First-principles data

When the (011) surface of BeGeAsP (space group I212121) (ending in half a plane of As over Ge) is calculated with DFT (r2SCAN), the surface energy is 1.25 J/m².

We ran DFT (r2SCAN) on the (210) surface plane of BaCuSi (space group No. 198) (Cu termination above Cu and Si) and found that its tensile surface stress averaged over directions is 0.5 N/m.